Calculated properties

Formula  Case  Method  Remark  Result
regular Ge-O bond adjacent to the GeO₂/Ge(001) interface  1.4 Å into the amorphous GeO2 from interface 1, total charge 0, reaction: among the atoms of Ge-O + H2O, a step that breaks Ge-O and O-H and forms Ge-O and O-H  HISS  one path at one site in one model; not checked against measurements  energy of the initial state relative to the neutral site alone and H2O in the gas -0.02 eV; energy of the final state relative to the neutral site alone and H2O in the gas 0.25 eV
intact Si–O bond close to the SiO₂/polar-face Al₀.₂₅Ga₀.₇₅N interface  1.6 Å into the amorphous SiO2 from interface 1, the metal face, (0001), of Al0.25Ga0.75N against SiO2, total charge 0, reaction: Si-O + H2O → Si-OH + H-O  HSE06  one path at one site in one model; the molecule starts bonded to another atom; may include a change elsewhere in the stack; not checked against measurements  energy of the initial state relative to the neutral site alone and H2O in the gas -1.20 eV